Crystal; Case; Functional; Remark; Cumulative average reaction energy up to this coverage, starting from zero [eV]
clean rutile TiO2(110) surface after O → 2 Br exchange at 5.2 O sites per nm²; reaction O(surface) + 2 HBr(g) → 2 Br(surface) + H2O(g), 1.15 nm² slab cell; (RPA+rSE)@PBEsol//r²SCAN+rVV10; "not checked against measurements; a rebuilt layer, which a real surface needn't reach; rSE may overbind here; sensitive to the slab's thickness"; -0.55